Calculated properties

Ac2C2I (C2/c)
functional: r2SCAN+rVV10
magnitude of the I quadrupole coupling constant: 150 MHz
highest pure quadrupole resonance frequency of iodine: 40.6 MHz

CsAgPuCl6 (P-31c)
functional: r2SCAN+U
magnetic moment on the plutonium atom: 3.89 Bohr magnetons

K2InTiCl6 (P-1)
functional: hybrid DFT (HSE06)
calculated energy band gap: 2.59 eV

C9H10ClNO3 (Cc)
functional: r2SCAN+rVV10 shifted to the HSE06 gap
long-wavelength refractive index: 1.74
high-frequency dielectric constant ε∞: 3.01
n(589 nm): 1.77
Δn (long-wavelength limit): 0.123
Δn at 589 nm: 0.132
V-number: 30